Al₂VHf (space group I4/mmm, #139) / r2SCAN / electronic density of states near the Fermi level (within about 0.2 eV) 0.516 states/eV per atom / ⟨v_F⟩ 4.410 10⁵ m/s / polarization-averaged intraband plasma energy 4.465 eV / in-plane Drude plasma frequency 4.493 eV / free-carrier plasma energy in the c direction 4.408 eV / ρ_0λ averaged over transport directions 13.21 10⁻¹⁶ Ω m²
WPt2 (space group Immm), +3% biaxial strain in the (001) plane / r²SCAN+D3(BJ)-ATM / electronic density of states near the Fermi level (within about 0.2 eV) 0.544 states/eV per atom / ⟨v_F⟩ 5.645 10⁵ m/s / elastic strain energy 49.02 meV/atom / direction-averaged in-plane stress σ_ip (positive for tension) 16.41 GPa
VTiC (space group P4/nmm, #129), in the TiVN lattice / r2SCAN / electronic density of states near the Fermi level (within about 0.2 eV) 0.692 states/eV per atom / polarization-averaged intraband plasma energy 4.516 eV / in-plane Drude plasma frequency 4.696 eV / free-carrier plasma energy in the c direction 4.135 eV / ρ_0λ averaged over transport directions 8.798 10⁻¹⁶ Ω m² / basal-plane resistivity scaling figure of merit (ρ_0λ) 8.201 10⁻¹⁶ Ω m²
WMoGa (space group I4mm), on the lattice of TaMoGa / rSCAN / electronic density of states near the Fermi level (within about 0.2 eV) 0.813 states/eV per atom / ⟨v_F⟩ 3.790 10⁵ m/s